[WC] WP(110) (I41md, #109), 4.5 Å film: vacuum work function = 4.92 eV
[DFT-r2SCAN] LaCu2In, (110) slab, about 7 Å thick, with Au for the outermost In: vacuum work function = 3.02 eV
[DFT-PBEsol] ZrNbCN(11-20) (R3m, #160), 8.0 Å film: vacuum work function = 3.29 eV
[DFT-PBEsol] Heusler Ni2MnSn(110) (Fm-3m, #225), 6.3 Å film: vacuum work function = 4.58 eV
[DFT-r2SCAN] D019 Fe3Ga(0001), 6.2 Å film: vacuum work function = 4.77 eV
[DFT-r2SCAN] La2Ni2In (P4/mbm), (101) surface, 6.9 Å film: vacuum work function = 2.95 eV
[DFT-PBEsol] W3S5Te, neutral vacancy on the W sublattice (VW) (next to 6 S) in a sheet, 27-atom cell (remark: doubtful): vacuum work function = 4.75 eV
[PW91] PdAgCuIn(11-20) (P3m1, #156), 7.6 Å film: vacuum work function = 4.15 eV
[DFT-PBE] LaNiBP(100) (P4/nmm, #129), 10.1 Å film: vacuum work function = 3.13 eV
[DFT-PBE] MgAl(11-20) (R-3m, #166), 9.2 Å film: vacuum work function = 3.54 eV
[DFT-PBE] MoPt2-type VPt2(001), 12.6 Å film: vacuum work function = 5.24 eV
[r²SCAN+rVV10] Fe3Co2Ni(11-20) (P-3m1, #164), 4.0 Å film: vacuum work function = 4.81 eV